Computed values

hexagonal BaNb4O11 (P6322, hexagonal), V_O[0] center; r²SCAN; change in total cell magnetization due to one vacancy: 0.00 μB
monoclinic SrLaZnRuO6 (Pc, monoclinic), V_O[0] center; r²SCAN; change in total cell magnetization due to one vacancy: 0.01 μB
ZnAlAsSe (R3m), neutral Se vacancy; r2SCANh; change in total cell magnetization due to one vacancy: 0.00 μB
tetragonal scheelite BiVO4 (I41/a), neutral O vacancy; r²SCAN; change in total cell magnetization due to one vacancy: 2 μB
tetragonal Mg3ZnTe4 (I-42m, tetragonal), V_Zn[0] center; r²SCAN; change in total cell magnetization due to one vacancy: 2 μB
monoclinic SrGa2As2 (P2/m, monoclinic), V_Ga[0] center; r²SCAN; change in total cell magnetization due to one vacancy: 0.00 μB
hexagonal ZrCoSn (P-62m, hexagonal), V_Zr[0] center; r²SCAN; change in total cell magnetization due to one vacancy: 0.00 μB
tetragonal Tl4PbTe3 (I4/mcm, tetragonal), V_Tl[0] center; r2SCAN+rVV10; change in total cell magnetization due to one vacancy: 0.00 μB
monoclinic Gd2Si2O7 (gadolinium pyrosilicate) (P21/c, monoclinic), V_O[0] center; r²SCAN; change in total cell magnetization due to one vacancy: 0.00 μB
trigonal Ca2MgO3 (P-3m1, trigonal), V_O[0] center; r²SCAN; change in total cell magnetization due to one vacancy: 0.00 μB
LiTaO2 (P63/mmc), neutral O vacancy; r²SCAN; change in total cell magnetization due to one vacancy: 0.00 μB
Ca3InN3 (P63/m), neutral N vacancy; r²SCAN (remark: unsure); change in total cell magnetization due to one vacancy: 0.00 μB
FeNi4Pt4 (I4/mmm), neutral Ni vacancy; r²SCAN; change in total cell magnetization due to one vacancy: -0.86 μB
Na3SrMnN3 (R-3), neutral N vacancy; r²SCAN; change in total cell magnetization due to one vacancy: 1 μB
tetragonal Tm3UPt12 (P4/mmm, tetragonal), V_U[0] center; r²SCAN (remark: 4f moments left out); change in total cell magnetization due to one vacancy: -2.99 μB
CdZn3Se4 (P-43m), neutral Se vacancy; r²SCAN; change in total cell magnetization due to one vacancy: 0.00 μB